First-principles data

| formula | case | theory | remark | optical (conductivity) effective mass of holes [m0] | unscreened Drude plasma energy [eV] |
|---|---|---|---|---|---|
| heavily Mg-doped InAlP<sub>2</sub> (P-4m2) with 6.25% substitution on the In sublattice (6.8×10²⁰ cm⁻³) | ordered alloy, neutral dopants in a periodic supercell, undoped r2SCAN lattice parameters, without SOC | LAK on r2SCAN geometries | the same calculation in HSE06 missed its lab check | 0.735 | 1.13 |